DFT results

At the r²SCAN level, Nb29S4Se6 (C2/m) shows a rigidity modulus of 39 GPa and a modulus of elasticity of 103 GPa.